DFT results

* NaIn(SeO3)2 (space group Pnma): r2SCAN shifted to the HSE06 gap photon energy hν at the 1 per micron onset of direct absorption 5.36 eV, calculated absorption edge offset above E<sub>g</sub> 0.39 eV, photon energy hν at the 10 per micron onset of direct absorption 5.75 eV, coefficient of direct absorption for 589 nm light 0.00 per μm, ideal PCE at 0.5 μm absorber thickness (direct transitions only) 0.0 %
* V<sub>2</sub>Mn<sub>3</sub>O<sub>8</sub> (space group I-4): r2SCAN+U shifted to the HSE06 gap photon energy hν at the 1 per micron onset of direct absorption 2.93 eV, calculated absorption edge offset above E<sub>g</sub> 0.06 eV, photon energy hν at the 10 per micron onset of direct absorption 3.23 eV, coefficient of direct absorption for 589 nm light 0.00 per μm, ideal PCE at 0.5 μm absorber thickness (direct transitions only) 5.4 %
* Rh<sub>3</sub>LiFr<sub>2</sub>F<sub>12</sub> (space group R-3m): r2SCAN shifted to the HSE06 gap photon energy hν at the 1 per micron onset of direct absorption 3.47 eV, calculated absorption edge offset above E<sub>g</sub> 0.07 eV, photon energy hν at the 10 per micron onset of direct absorption 3.70 eV, coefficient of direct absorption for 589 nm light 0.00 per μm, ideal PCE at 0.5 μm absorber thickness (direct transitions only) 1.4 %
* Er<sub>2</sub>Ba<sub>3</sub>O<sub>5</sub>F<sub>2</sub> (space group I4/mmm): r2SCAN shifted to the HSE06 gap (remark: 4f levels left out) photon energy hν at the 1 per micron onset of direct absorption 5.44 eV, calculated absorption edge offset above E<sub>g</sub> 0.23 eV, photon energy hν at the 10 per micron onset of direct absorption 6.42 eV, coefficient of direct absorption for 589 nm light 0.00 per μm, ideal PCE at 0.5 μm absorber thickness (direct transitions only) 0.0 %
* C<sub>28</sub>H<sub>28</sub>Cl<sub>2</sub>Sn<sub>2</sub> (space group P-1): r2SCAN+rVV10 shifted to the HSE06 gap photon energy hν at the 1 per micron onset of direct absorption 4.98 eV, calculated absorption edge offset above E<sub>g</sub> 0.11 eV, photon energy hν at the 10 per micron onset of direct absorption 5.31 eV, coefficient of direct absorption for 589 nm light 0.00 per μm, ideal PCE at 0.5 μm absorber thickness (direct transitions only) 0.0 %
* VF4 (space group C2/m): r2SCAN+U+rVV10 shifted to the HSE06 gap photon energy hν at the 1 per micron onset of direct absorption 6.16 eV, calculated absorption edge offset above E<sub>g</sub> 2.09 eV, photon energy hν at the 10 per micron onset of direct absorption 6.23 eV, coefficient of direct absorption for 589 nm light 0.00 per μm, ideal PCE at 0.5 μm absorber thickness (direct transitions only) 0.0 %
* AcNaCl<sub>4</sub> (space group I4<sub>1</sub>/amd): r2SCAN+rVV10 shifted to the HSE06 gap photon energy hν at the 1 per micron onset of direct absorption 6.43 eV, calculated absorption edge offset above E<sub>g</sub> 0.59 eV, photon energy hν at the 10 per micron onset of direct absorption 6.92 eV, coefficient of direct absorption for 589 nm light 0.00 per μm, ideal PCE at 0.5 μm absorber thickness (direct transitions only) 0.0 %
* TaMgLaSrO<sub>6</sub> (space group Pc): r2SCAN shifted to the HSE06 gap photon energy hν at the 1 per micron onset of direct absorption 5.96 eV, calculated absorption edge offset above E<sub>g</sub> 0.13 eV, photon energy hν at the 10 per micron onset of direct absorption 6.15 eV, coefficient of direct absorption for 589 nm light 0.00 per μm, ideal PCE at 0.5 μm absorber thickness (direct transitions only) 0.0 %
* Cs2LiLaI6 (space group P-3m1): r2SCAN+rVV10 shifted to the HSE06 gap photon energy hν at the 1 per micron onset of direct absorption 4.17 eV, calculated absorption edge offset above E<sub>g</sub> 0.25 eV, photon energy hν at the 10 per micron onset of direct absorption 4.31 eV, coefficient of direct absorption for 589 nm light 0.00 per μm, ideal PCE at 0.5 μm absorber thickness (direct transitions only) 0.0 %
* C<sub>13</sub>H<sub>9</sub>N<sub>5</sub>O<sub>5</sub>Zn (space group C2/c): r2SCAN+rVV10 shifted to the HSE06 gap photon energy hν at the 1 per micron onset of direct absorption 4.32 eV, calculated absorption edge offset above E<sub>g</sub> 0.16 eV, photon energy hν at the 10 per micron onset of direct absorption 4.36 eV, coefficient of direct absorption for 589 nm light 0.00 per μm, ideal PCE at 0.5 μm absorber thickness (direct transitions only) 0.0 %
* C<sub>24</sub>H<sub>22</sub>K<sub>2</sub>O<sub>12</sub>P<sub>4</sub> (space group P-1): r2SCAN+rVV10 shifted to the HSE06 gap photon energy hν at the 1 per micron onset of direct absorption 3.93 eV, calculated absorption edge offset above E<sub>g</sub> 0.01 eV, photon energy hν at the 10 per micron onset of direct absorption 3.96 eV, coefficient of direct absorption for 589 nm light 0.00 per μm, ideal PCE at 0.5 μm absorber thickness (direct transitions only) 0.1 %
* C<sub>7</sub>H<sub>9</sub>NO<sub>6</sub>S (space group P-1): r2SCAN+rVV10 shifted to the HSE06 gap photon energy hν at the 1 per micron onset of direct absorption 4.41 eV, calculated absorption edge offset above E<sub>g</sub> 0.13 eV, photon energy hν at the 10 per micron onset of direct absorption 4.78 eV, coefficient of direct absorption for 589 nm light 0.00 per μm, ideal PCE at 0.5 μm absorber thickness (direct transitions only) 0.0 %
* GaBaF<sub>5</sub> (space group C2/c): r2SCAN shifted to the HSE06 gap photon energy hν at the 1 per micron onset of direct absorption 8.71 eV, calculated absorption edge offset above E<sub>g</sub> 0.47 eV, photon energy hν at the 10 per micron onset of direct absorption 9.24 eV, coefficient of direct absorption for 589 nm light 0.00 per μm, ideal PCE at 0.5 μm absorber thickness (direct transitions only) 0.0 %
* NpBe<sub>2</sub>KBr<sub>8</sub> (space group R-3): r2SCAN+rVV10 shifted to the HSE06 gap photon energy hν at the 1 per micron onset of direct absorption 4.78 eV, calculated absorption edge offset above E<sub>g</sub> 1.00 eV, photon energy hν at the 10 per micron onset of direct absorption 5.02 eV, coefficient of direct absorption for 589 nm light 0.00 per μm, ideal PCE at 0.5 μm absorber thickness (direct transitions only) 0.0 %
* ZrGaKBr<sub>6</sub> (space group P-31c): r2SCAN+rVV10 shifted to the HSE06 gap photon energy hν at the 1 per micron onset of direct absorption 2.91 eV, calculated absorption edge offset above E<sub>g</sub> 0.00 eV, photon energy hν at the 10 per micron onset of direct absorption 2.91 eV, coefficient of direct absorption for 589 nm light 0.00 per μm, ideal PCE at 0.5 μm absorber thickness (direct transitions only) 4.2 %
* C6H7Cl2N (space group P-1): r2SCAN+rVV10 shifted to the HSE06 gap photon energy hν at the 1 per micron onset of direct absorption 3.78 eV, calculated absorption edge offset above E<sub>g</sub> 0.01 eV, photon energy hν at the 10 per micron onset of direct absorption 5.05 eV, coefficient of direct absorption for 589 nm light 0.00 per μm, ideal PCE at 0.5 μm absorber thickness (direct transitions only) 0.3 %